Computed values

## CoSeS (P2$_{1}$3, No. 198)
the RPA on formation and cohesion (on r²SCAN's orbitals) results
remark: from ferromagnetic hcp Co
formation energy from exact exchange plus RPA correlation (EXX+RPA): -0.35 eV per atom

## Cr$_{7}$(PO$_{4}$)$_{6}$ (P$\bar{1}$, No. 2), (001) face
DFT (r2SCAN) results
specific surface energy: 0.7 J/m^2

## Mn3Pd5 (Cmmm)
the RPA on formation and cohesion (on r²SCAN's orbitals) results
remark: from α-Mn
formation energy from exact exchange plus RPA correlation (EXX+RPA): -0.529 eV per atom

## ZrNiIr (P6$_{3}$/mmc, No. 194)
the RPA on formation and cohesion (on r²SCAN's orbitals) results
remark: from hcp Zr
formation energy from exact exchange plus RPA correlation (EXX+RPA): -0.706 eV per atom

## MgCdS$_{2}$ (P$\bar{4}$m2, No. 115)
r²SCAN+rVV10 results
calculated E$_{gap}$: 2.6 eV

## Fe$_{3}$Co$_{3}$Si$_{2}$ (R3m, No. 160)
DFT (r2SCAN) results
E$_{f}$: -0.4 eV per atom

## BaSe2S (P21)
r²SCAN+rVV10 results
shear modulus of elasticity: 25 GPa
elastic modulus (E): 62 GPa

## Fe4Ni (I4/m), double counting: fixed, bands: r2scan, kelvin: 600
r²SCAN+DMFT at 600 K with a fixed double counting, paramagnetic results
DMFT-calculated electronic gap of the paramagnet: 0.0 eV
largest screened local moment along one axis from paramagnetic DMFT: 1.89 μ_B
largest instantaneous local magnetic moment along one axis from DMFT: 2.40 μ_B

## BaYFe$_{2}$O$_{5}$ (Pmma, No. 51)
r²SCAN+U results
net magnetization: 0.0 Bohr magnetons per atom

## SrPd$_{5}$ (P6/mmm, No. 191)
r²SCAN+rVV10 results
shear modulus of elasticity: 53 GPa
elastic modulus (E): 140 GPa

## NiSn (P6$_{3}$/mmc, No. 194)
DFT (r2SCAN) results
net magnetization: 0.0 Bohr magnetons per atom

## NdFeO$_{3}$ perovskite
HSE06 fit to orders, Monte Carlo results
remark: classical, and 744 K with the quantum factor
T_N (HSE06, fit to magnetic configurations): 531 K
experiment: Néel temperature = 687 K (orthoferrite)

## Ti5SnSb2 (I4/mcm), (111) surface
DFT (r2SCAN) results
specific surface energy: 1.3 J/m^2

## As$_{16}$S$_{17}$ (P1, No. 1), (110) face
r²SCAN+rVV10 results
specific surface energy: 0.1 J/m^2

## Na$_{4}$Mn$_{2}$O$_{5}$ (Fddd, No. 70)
DFT (r2SCAN) results
largest local moment: 3.11 μ_B
net magnetization: 0.00 T
lowest energy among non-FM spin configurations, referenced to FM: -149 meV per magnetic atom

## chalcopyrite AgInTe$_{2}$
the relaxation of a second structure type (r²SCAN+rVV10) results
DFT E$_{g}$(α-NaFeO$_{2}$ type) − E$_{g}$(original phase): -0.56 eV
relative volume change on going to the α-NaFeO$_{2}$-type phase: -20.2 %

## Rb$_{5}$Au$_{2}$Bi (I4/mcm, No. 140)
DFT (r2SCAN) results
cell volume per atom: 43 Å^3/atom

## Au$_{7}$CdAl$_{2}$ (I4/mmm, No. 139)
DFT (r2SCAN) results
net magnetization: 0.0 Bohr magnetons per atom

## Th$_{3}$NiSi$_{2}$ (Pnma, No. 62)
DFT (r2SCAN) results
calculated density: 9.58 g/cm³
energy above the lowest-energy combination of other phases: 22 meV per atom
cohesive energy of the solid: 5.98 eV per atom
DOS at the Fermi level: 0.69 per eV per atom

## scheelite-type BaMoO$_{4}$
G0W0 with the Bethe-Salpeter equation (from r²SCAN) results
calculated optical gap E$_{opt}$ from G_0W_0 plus the Bethe-Salpeter equation: 4.52 eV
lowest direct exciton energy (G0W0+BSE): 4.52 eV
calculated exciton binding energy included in the optical gap: 2.08 eV
experiment: optical gap = 4.47 eV (scheelite, powder, ball-milled 30 min at 850 rpm, crystallite size 27 nm, UV-Vis absorption)

## chalcopyrite CuGaS$_{2}$
hybrid DFT (HSE06) results
calculated direct gap E$_{g}$^dir: 2.14 eV
experiment: band gap = 2.4 eV (chalcopyrite, 300 K)

## BaY2ZnO5 (Pnma)
hybrid DFT (HSE06) results
calculated direct gap E$_{g}$^dir: 4.71 eV

## Zn3MnS4 (I-42m), (110) surface
r²SCAN+rVV10 results
specific surface energy: 0.7 J/m^2

## Hg$_{2}$CdTe$_{2}$S (Cmc2$_{1}$, No. 36)
r²SCAN+rVV10 results
compression modulus: 48 GPa

## CdCN$_{2}$ (R$\bar{3}$m, No. 166)
DFT (r2SCAN) results
net magnetization: 0.0 Bohr magnetons per atom

## Sr2NI (R-3m), (0001) surface
DFT (r2SCAN) results
specific surface energy: 0.4 J/m^2

## Au$_{2}$RhSn (P4/mmm, No. 123)
DFT (r2SCAN) results
E$_{f}$: -0.1 eV per atom

## Sr$_{2}$CuF$_{6}$ (Cmce, No. 64)
r²SCAN+U+rVV10 results
shear modulus of elasticity: 31 GPa
elastic modulus (E): 82 GPa

## CrVSe2Cl2 (Pmm2)
r²SCAN+rVV10 results
remark: the magnetic order is undecided
net magnetization: 0.8 Bohr magnetons per atom

## Hf6Co8Be15 (Fm-3m)
DFT (r2SCAN) results
compression modulus: 133 GPa

## Ca$_{8}$As$_{5}$Br (I$\bar{4}$, No. 82)
diffusion Monte Carlo on cohesion (with LDA's fixed nodes, against r²SCAN) results
DMC correction to E$_{coh}$: -0.19 eV per atom

## Co$_{4}$Pt (I4/m, No. 87)
DFT (r2SCAN) results
calculated density: 12.05 g/cm³
energy above the lowest-energy combination of other phases: 58 meV per atom
cohesive energy of the solid: 4.95 eV per atom
DOS at the Fermi level: 0.92 per eV per atom